DFT results

Within revTPSS, a neutral missing C atom (VC) in C1 Ge7 in No. 156 (32-atom supercell, C-rich conditions) (remark: doubtful: it includes the strain energy of another functional's geometry) is found to have a formation energy of -2.09 eV.
Within PBE, a neutral N interstitial in PtAu in R-3m (32-atom cell, Au-rich) (remark: doubtful: it includes the strain energy of another functional's geometry) is found to have a formation energy of 2.52 eV.
Within r2SCAN, a neutral missing N atom (VN) (site 4 of 6) in Al2 In1 N6 Sc3 in No. 156 (pure-element reservoirs, 48-atom supercell) is found to have a formation energy of 2.37 eV.
Neutral H in an interstitial position (H_i) in cubic Laves phase YRh2 (24-atom supercell, Y-rich conditions) was studied in LDA (remark: doubtful: it includes the strain energy of another functional's geometry), where its formation energy equals -0.25 eV.
Neutral interstitial Sn (Sn_i) in Ge4 Si1 Sn3 in No. 156 (pure-element reservoirs, 32-atom supercell) was studied in PBE, where its formation energy equals 0.97 eV.
A neutral missing Cd atom (VCd) in Cd3 O4 Zn1 in No. 215 (pure-element reservoirs, 32-atom supercell) was studied in PBE, where its formation energy equals 4.62 eV.
Within r2SCAN, a neutral S vacancy in MnS in R-3m (28-atom cell, Mn-rich) (remark: doubtful: it includes the strain energy of another functional's geometry) is found to have a formation energy of 1.48 eV.
Within PET-OMat-S (machine-learned potential), a neutral Sn-on-Te antisite defect (SnTe) (site 4 of 4) in Cd1 Sn1 Te2 in No. 10 (pure-element reservoirs, 24-atom supercell) is found to have a formation energy of 1.23 eV.
Neutral Li in an interstitial position (Li_i) in trigonal tellurium (pure-element reservoirs, 27-atom supercell) was studied in PBE+D3 (remark: doubtful: it includes the strain energy of another functional's geometry), where its formation energy equals -0.66 eV.
Within BLYP+D3(BJ), a neutral Si-on-In antisite defect (SiIn) in Ge1 In2 O7 Si1 in No. 8 (pure-element reservoirs, 33-atom supercell) (remark: doubtful: it includes the strain energy of another functional's geometry) is found to have a formation energy of -1.25 eV.
A neutral Ti-on-Nb antisite defect (TiNb) in C1 N1 Nb1 Ti1 in No. 160 (pure-element reservoirs, 28-atom supercell) was studied in PBEsol, where its formation energy equals -0.99 eV.
A neutral O vacancy in stishovite (SiO2) in P42/mnm (under +1.2% of biaxial strain in the (001) plane, 24-atom cell, Si-rich) was studied in SevenNet-0+D3(BJ) (machine-learned potential), where its formation energy equals 3.19 eV.
A neutral missing Li atom (VLi) (next to 5 Li and 3 Sn) in Li5 Sn2 in No. 166 (28-atom supercell, Sn-rich conditions) was studied in r2SCAN (remark: doubtful), where its formation energy equals 0.36 eV.
A neutral missing Hf atom (VHf) in Hf1 Pt1 Se2 Te2 in No. 156 (pure-element reservoirs, 24-atom supercell) was studied in r2SCAN+rVV10 (remark: doubtful: it includes the strain energy of another functional's geometry), where its formation energy equals 5.11 eV.
A neutral missing Ni atom (VNi) (site 1 of 2) in Co1 Ni3 Si8 in No. 47 (pure-element reservoirs, 24-atom supercell) was studied in PET-OMat-S (machine-learned potential), where its formation energy equals 2.35 eV.
A neutral Si vacancy in Si2N2O in Cmc21 (30-atom cell, from the pure elements) was studied in PBE+D3 (remark: doubtful: it includes the strain energy of another functional's geometry), where its formation energy equals 12.72 eV.
A neutral missing Se atom (VSe) (site 3 of 3) in Cu2 S1 Se1 in No. 156 (pure-element reservoirs, 36-atom supercell) was studied in LDA (remark: doubtful: it includes the strain energy of another functional's geometry), where its formation energy equals 2.30 eV.
A neutral Au-on-Li antisite defect (AuLi) in Au1 Li1 Zn2 in No. 225 (pure-element reservoirs, 32-atom supercell) was studied in PET-MAD-S 1.6 (machine-learned potential), where its formation energy equals 0.60 eV.
Within PET-OMat-S+D3(BJ) (machine-learned potential), neutral interstitial As (As_i) in As5 Ga3 In3 P1 in No. 156 (pure-element reservoirs, 36-atom supercell) is found to have a formation energy of 2.53 eV.
Within PBE, a neutral missing Ge atom (VGe) in C1 Ge1 Si2 in No. 25 (pure-element reservoirs, 32-atom supercell) is found to have a formation energy of 0.25 eV.
A neutral missing Te atom (VTe) (site 2 of 3) in Mo4 S2 Se3 Te3 in No. 156 (pure-element reservoirs, 36-atom supercell) was studied in rev-vdW-DF2, where its formation energy equals 1.91 eV.
A neutral N vacancy (site 2 of 6) in ScIn3Al2N6 in P3m1 (36-atom cell, from the pure elements) was studied in MACE-MPA-0 (machine-learned potential), where its formation energy equals 1.23 eV.
Within PBEsol, a neutral missing C atom (VC) in titanium monocarbide (TiC) in No. 166 (biaxially strained by +3% in the (111) plane, supercell of 32 atoms, carbon-rich) is found to have a formation energy of 0.79 eV.
Within PBE+D3(BJ), a neutral missing Ga atom (VGa) (site 4 of 4) in Ga2 In2 S2 Se1 Te1 in No. 157 (pure-element reservoirs, 24-atom supercell) (remark: doubtful) is found to have a formation energy of 2.58 eV.